r2SCAN+rVV10 predicts that a 5-layer stack of MoS2 in AbA BcB CbC BcB CaC stacking (stacking notation starts at the bottom, capitals mark anions) has a vertical distance between the adjacent surface atomic planes of layers 1 and 2, counted from the bottom of 3.097 Å, a vertical distance between the adjacent surface atomic planes of layers 2 and 3, counted from the bottom of 3.109 Å, a vertical distance between the adjacent surface atomic planes of layers 3 and 4, counted from the bottom of 3.110 Å and a vertical distance between the adjacent surface atomic planes of layers 4 and 5, counted from the bottom of 3.099 Å. PBEsol ΔSCF on r2SCAN+rVV10 geometries predicts that an F atom (bonded to Si of the surface) of reacted NF3 (split into CH3F2N (with CH3 from the slab, with no bond to the surface) and F (on Si)) on α-cristobalite SiO2(101) slab terminated by 2.4 Me3SiO and 2.4 OH groups per nm² of surface (adsorbed at a surface density of 0.61 × 10¹⁴ per cm²) (remark: not checked against measurements; one of several forms of this termination; other products may be lower) has a ΔEB(F 1s) relative to N-bonded F in NF3 gas of -3.84 eV.